DFT results

Ni6Fe (space group I4/mmm) was studied in MACE-MPA-0 (machine-learned potential), where its bulk modulus equals 204 GPa.
Experiment gives CdTe (F-43m) a band gap of 1.45 eV (298 K). CdTe (space group Pbca) was studied in HISS+SOC, where its calculated band gap equals 1.67 eV.
Within GGA-PBEsol, the neutral Ir_Cr defect in IrCrTi2 (space group P4/mmm) (32-atom cell, from the pure elements) is found to have a formation energy of -1.92 eV.
GeSSe (space group Pccm) was studied in LDA (remark: doubtful), where its hole mass (harmonic mean over directions) equals 4.707 m_e.
MnMgP (space group P4/nmm) was studied in r²SCAN, where its volume equals 14.5 Å³ per atom.
Within r²SCAN, a (0001)-oriented C40 NbGe2 surface (13.5 Å film) is found to have a surface energy of 1.87 J/m².
Within PET-MAD-S 1.6 (machine-learned potential), YRhBi2 (space group P4/nmm) is found to have an elastic constant C44 of 21.93 GPa, a Poisson's ratio (Hill average) of 0.340, a longitudinal speed of sound in a polycrystal of 3.053 km/s, a transverse speed of sound in a polycrystal of 1.504 km/s and an elastic Debye temperature of 172.8 K.
Within r²SCAN, In4CuPt2 (space group R-3m) is found to have a density of states within about 0.2 eV of the Fermi level of 0.421 states/eV per atom.
Within r2SCAN+SOC, a (11-20)-oriented PbAgLa surface (space group P63mc) (4.9 Å film) is found to have an ionization energy of 3.80 eV.
Within r2SCAN+D3(BJ)-ATM, a (11-20)-oriented ScYO2 surface (space group R-3m) (10.6 Å film) (remark: doubtful: it includes the strain energy of another functional's geometry) is found to have a surface energy of 1.28 J/m².
The Sn_Nb defect (next to 1 C and 5 N) in Nb3Ti5C2N6 (space group Pm) (1 in 6) was studied in PET-MAD-S 1.6 (machine-learned potential), where its substitution energy equals 4.65 eV.
Within GGA-PBEsol, the Pb_Al defect in AlFeSi (space group I4mm) (1 in 9) is found to have a lattice constant a of 3.066 Å, a lattice constant c of 8.012 Å, a mean distance from the doped site to its 10 nearest neighbours of 2.695 Å and a change in volume per atom of 4.756 %.
Within HSE, LaRhGa (space group P4/nmm) is found to have a density of states within about 0.4 eV of the Fermi level of 0.571 states/eV per atom.
Within r²SCAN, Lu substituting for Nb in Ba3SrNb2O9 (space group P-3m1) (1 in 4) is found to have a net spin moment of the cell of 2 μB and a largest spin moment on one atom of 0.607 μB.
A (010)-cut slab of Ir5Mn (about 11 Å thick) was studied in HSE, where its calculated band gap equals 0.00 eV.
The Na_Ca defect in CuCa2O3 (space group Immm) (1 in 10) was studied in MACE-MPA-0 (machine-learned potential), where its substitution energy equals 2.96 eV.
The (11-20) surface of SrCaAu2Ga2 (space group P-3m1) (6.8 Å film) was studied in HSE, where its density of states within about 0.2 eV of the Fermi level equals 0.596 states/eV per atom.
Within HISS, Al3PtTa2 (space group R-3m) is found to have a density of states within about 0.4 eV of the Fermi level of 0.344 states/eV per atom.
Within HISS, a (100) film of AgNiO2 (about 10 Å thick (on the ordered crystal's own axes), with Se for the outermost O) (remark: doubtful: the k-mesh, or the interpolation on it, may be too coarse) is found to have a magnetic moment of 0.29 μB per atom.
a (110)-oriented IrVNbTi surface (space group F-43m) (13.1 Å film) was studied in HSE, where its calculated band gap equals 0.00 eV.
In7As4Sb3 (space group R3) was studied in GGA-PBEsol, where its calculated gap between filled and empty levels equals 0.000 eV.
Sn substituting for Ge in MgYGe (space group I4/mmm) (1 in 10) was studied in LDA (remark: doubtful: it includes the strain energy of another functional's geometry), where its substitution energy equals 0.35 eV.
Within MACE-MPA-0 (machine-learned potential), a (100)-oriented Cu5Ni4Co surface (space group C2/m) (6.2 Å film) is found to have a surface energy of 1.88 J/m².
Within PET-OMAD-S (machine-learned potential), the (110) surface of VIr2Zn (space group P4/mmm) (7.9 Å film) is found to have a surface energy of 2.56 J/m².
A (0001)-cut slab of CoIr4 (about 11 Å thick ({111} on the underlying cubic axes)) was studied in GGA-PBEsol, where its work function equals 5.60 eV.
Within HSE, Mg2RaS3 (space group Immm) is found to have a lattice constant a of 4.190 Å, a lattice constant b of 5.238 Å, a lattice constant c of 12.99 Å, a density of 4.319 g/cm³, a mean distance to the nearest neighbour of 2.629 Å and a shortest distance between two atoms of 2.471 Å.
Within HSE, a (110)-oriented AgBSe2 surface (space group I-42d) (8.0 Å film) is found to have a mean distance to the nearest neighbour of 2.162 Å, a distance between the film's outermost nuclei of 7.488 Å and a shortest distance between two atoms of 1.916 Å.
Within LDA, AgCuCs2O2 (space group Fmmm) is found to have an energy of mixing from CsAgO and CsCuO in the I4/mmm structure of -7.882 meV/atom.
Co5Rh3Ru2 (space group P3m1) was studied in HSE, where its formation energy equals -0.04 eV per atom.
The B_Te defect (site 3 of 3) in monoclinic As2Te3 (1 in 18) was studied in r2SCAN+D3(BJ), where its lattice constant a equals 14.64 Å, its lattice constant b equals 3.934 Å, its lattice constant c equals 10.02 Å, its mean distance from the doped site to its 3 nearest neighbours equals 2.065 Å and its change in volume per atom equals -1.498 %.
a (001)-oriented AlCu2 surface (space group I41/amd) (16.7 Å film) was studied in r²SCAN, where its density of states within about 0.2 eV of the Fermi level equals 0.265 states/eV per atom.
Within WC, a (110)-oriented Cu9Ag surface (space group Pmmm) (6.3 Å film) (remark: doubtful) is found to have a density of states within about 0.2 eV of the Fermi level of 0.299 states/eV per atom.